{"formula": "unsupported (100) nanosheet comprising 8 cationic layers of t-HfO2 (P42/nmc)", "case": "indexed on a 3.6 × 3.6 × 5.2 Å cell, with 1 × (O replaced by 2 Cl) on each face per 37 Å² cell", "xc": "r²SCAN+rVV10", "remark": "not checked against measurements; it may have no barrier to the lower form; only metastable", "mean bond length of Cl bound to 1 cation (at the surface) [Å]": 2.42, "mean Bader charge of Cl bound to 1 cation (at the surface) [e]": -0.66, "mean bond length of O bound to 3 cations (at the surface) [Å]": 2.07, "mean Bader charge of O bound to 3 cations (at the surface) [e]": -1.29}